formula	functional	remark	result
half-Heusler DyNiSb(110)/tetragonal CuGaSe2(110)	r2SCAN+rVV10	-	separation work 1.34 J/m2; shortest interatomic distance across the interface 2.27 Å; interfacial dipole shift -1.15 eV
Pd(111) on a LiCl(110) (rock salt type) substrate	r2SCAN+rVV10	this method failed a lab check: a work of adhesion's change between two substrates	ideal work of separation (W_sep) 0.750 J/m2; work of adhesion W_ad (at most 2γ_metal) 0.751 J/m2; wetting angle θ 127 °
F-43m CdTe(110) on Pm-3m TlBr(110)	r2SCAN+rVV10	-	separation work 0.280 J/m2; shortest interatomic distance across the interface 2.74 Å; interfacial dipole shift 0.457 eV
tetragonal WSi2(110)/tetragonal MoSi2(110), coincidence cell 2	r2SCAN+rVV10	-	separation work 5.33 J/m2; shortest interatomic distance across the interface 2.60 Å; junction contact potential 0.157 eV
trigonal TiSe2(0001)/orthorhombic IrGe(011)	r2SCAN+rVV10	-	separation work 0.726 J/m2; shortest interatomic distance across the interface 2.50 Å; junction contact potential 0.691 eV
cubic ScS(100)/cubic ZnSe(100)	r2SCAN+rVV10	this method failed a lab check: work of separation	separation work 0.457 J/m2
rhombohedral MgAl2Se4(0001)/trigonal Ge2Sb2Te5(0001)	r2SCAN+rVV10	-	separation work 0.216 J/m2; shortest interatomic distance across the interface 3.71 Å; interfacial dipole shift -0.0940 eV
Sb(0001) on a W2C(111) (ζ-Fe2N type) substrate	r2SCAN+rVV10	-	ideal work of separation (W_sep) 1.88 J/m2; wetting angle θ 0 °; separation between the metal and substrate slabs 1.54 Å
C-type Dy2O3(110)/tetragonal Ga2AsP(112) [zincblende (110)]	r2SCAN+rVV10	-	separation work 1.55 J/m2; shortest interatomic distance across the interface 1.90 Å; interfacial dipole shift -2.51 eV
Fm-3m Ar(100) on Fm-3m LiF(100)	r2SCAN+rVV10	-	separation work 0.0919 J/m2; shortest interatomic distance across the interface 3.65 Å; interfacial dipole shift 0.0531 eV
orthorhombic SrGd2O4(001)/cubic BaSnO3(110)	r2SCAN+rVV10	-	separation work 1.78 J/m2; shortest interatomic distance across the interface 2.03 Å; interfacial dipole shift -0.450 eV
rhombohedral KErTe2(10-14)/tetragonal CuGaS2(101)	r2SCAN+rVV10	-	separation work 0.638 J/m2; shortest interatomic distance across the interface 2.50 Å; interfacial dipole shift -0.921 eV